Calculated properties

1. Li3Zn2Si2 [P3m1]: r2SCAN+rVV10 highest Drude plasma frequency along any direction 5.26 eV, plasma frequency spread Δω_p (max − min) 4.27 eV
2. hexagonal NbB2: r2SCAN+rVV10 highest Drude plasma frequency along any direction 8.92 eV, plasma frequency spread Δω_p (max − min) 0.31 eV
3. CoCu2AgAu7O2 [P3m1]: r2SCAN+rVV10 highest Drude plasma frequency along any direction 7.79 eV, plasma frequency spread Δω_p (max − min) 6.66 eV
4. BaIr2As2 [I4/mmm]: r2SCAN+rVV10 highest Drude plasma frequency along any direction 4.34 eV, plasma frequency spread Δω_p (max − min) 0.21 eV